Computed values

Formula; Symmetry; Method; Calculated band gap [eV]
TiVMo₂N₄; P2/m; HSE06; 0.00